DFT results

a Si dangling bond (backed by three O) near the interface of SiO2 on Si(110), 4.3 Å into the amorphous SiO2 from interface 2, total charge 0, reaction: Si• + NH3 → Si-NH2 + H by r²SCAN + harmonic transition-state theory (remark: one path at one site in one model; the bonds that change differ from those named; only H's modes are counted; no tunnelling; not checked against measurements) => kinetic isotope effect on the reverse rate constant, k$_H$/k$_D$, at 125 °C 1.2, kinetic isotope effect on the reverse rate constant, k$_H$/k$_D$, at 400 °C 1.3
single oxygen vacancy near the interface between (100)-oriented orthorhombic HfO$_2$ and the amorphous SiO$_2$ beneath it, 5.0 Å into the amorphous SiO2 from interface 1, total charge 0, reaction: Si-Si + H2O → Si-OH + H-Si by r²SCAN + harmonic transition-state theory (remark: one path at one site in one model; may include a change elsewhere in the stack; the products have a lower arrangement; only H's modes are counted, with one too many at the saddle; no tunnelling; not checked against measurements) => kinetic isotope effect on the reverse rate constant, k$_H$/k$_D$, at 125 °C 0.9, kinetic isotope effect on the reverse rate constant, k$_H$/k$_D$, at 400 °C 0.9